WSiO4 in I-4m2, no. 119 by GGA-PBEsol => density of electronic states g(E) within roughly 0.2 eV on either side of the Fermi level 0.475 states/eV per atom, arithmetic mean of the Voigt and Reuss shear moduli 83.41 GPa, Hill-averaged Young's modulus 222.8 GPa, elastic tensor component C11 364.2 GPa, elastic tensor component C12 145.9 GPa, elastic tensor component C13 161.3 GPa
TaWAs2 in Pmm2, no. 25, -2.4% biaxial strain in the (100) plane by r²SCAN+SOC => density of electronic states g(E) within roughly 0.2 eV on either side of the Fermi level 0.366 states/eV per atom, mean Fermi speed 4.280 10⁵ m/s
Ni7Ru in Im-3m, no. 229 by LDA => density of electronic states g(E) within roughly 0.2 eV on either side of the Fermi level 1.784 states/eV per atom, maximum site-projected spin moment 0.000 Bohr magnetons
Ta3Ge4Si2 in C2, no. 5 by GGA-PBEsol => density of electronic states g(E) within roughly 0.2 eV on either side of the Fermi level 0.393 states/eV per atom